At the r2SCAN meta-GGA level, trigonal NaLiNi4O6 in #164 shows a net magnetic moment μ of 0.5 μB/atom.